Task: estimate the PBE0-D3(BJ)//ωB97X-D3(BJ) result for the gas-phase dissociation GeH2(NCMe) → GeH(NCMe) + H (NCMe: acetonitrile) (remark: not checked against measurements).
Answer: dissociation energy at 0 K 2.78 eV

Q: What does optB88-vdW//rev-vdW-DF2 give for tetragonal MoSi₂(112) slab with Si termination and a CN adsorbate layer (lateral cell area: 1.24 nm²) (remark: not checked against measurements; the surface itself rearranges; at best metastable in rev-vdW-DF2; lies above a mixture of thinner and denser layers in rev-vdW-DF2)?
A: The average formation energy per adsorbate at a coverage of 6.5 nm⁻², relative to gas-phase CH₄, NH₃ and H₂ is 2.56 eV.

Q: What does transition-state theory on r²SCAN+rVV10 give for the reaction CoCp(CO)2 → Co(C5H5)(CO)* + CO* (CoCp(CO)2 = dicarbonyl(cyclopentadienyl)cobalt) at a full inhibitor layer of butanethiol (bound by BuSH → C4H9S* + ½ H2; 5.7 per nm²), less one molecule per cell, on bare Ru(0001) (1.57 nm² cell, gas at 10 Pa) (remark: not checked against measurements; from a constrained structure, not a true saddle; the inhibitors move aside, over an unknown barrier; the top may be a constrained point on the way into the layer; with estimated vibrations)?
A: The log10 of the pre-exponential factor for the reaction from the adsorbed state in s⁻¹ at 250 °C is 12.1 and the log k (base 10, k in s⁻¹) for the surface reaction from the adsorbed state at 250 °C is -1.4.

Task: estimate the RPBE//PBE0-D3(BJ) result for the gas-phase reaction NbF3 → NbF2 + F (remark: not checked against measurements; a ground state's spin is unsure).
Answer: ΔrH(298 K) 551.2 kJ mol⁻¹